DFT results

- a-SiO2 with an OH site density of 4.1 sites/nm², reaction O-[C3H9Si]* + Hf(OiPr)4 → O-Hf(OiPr)3* + [C3H9Si]OiPr (Hf(OiPr)4 = tetraisopropoxohafnium) at a full inhibitor layer of (dimethylamino)trimethylsilane (bound by SiMe3(NMe2) + H* → SiC3H9* + C2H7N; 2.8 per nm²), 1.45 nm² of surface per supercell: r2SCAN+rVV10 (remark: not checked against measurements; an unconfirmed saddle; one patch of a glass that a learned potential made; the slab has a lower form) TS energy relative to separated reactants 1.25 eV, E_a from the adsorbed state 2.08 eV